Simulation summary

ωB97X-D3(BJ) gives the reactant complex of the gas-phase ligand exchange TaCp(CO)4 + Al(CH3)3 → Ta(CH3)(CO)4 + Al(CH3)2Cp (spin multiplicity 1) a Ta-C distance (bond that the reaction breaks) of 2.38 Å, a Ta-C Mayer bond order (bond that the reaction breaks) of 1.95, a Al-C distance (bond that the reaction breaks) of 1.97 Å, a Al-C Mayer bond order (bond that the reaction breaks) of 1.04, a Ta-C distance (bond that the reaction forms) of 4.63 Å and a Ta-C Mayer bond order (bond that the reaction forms) of 0.00.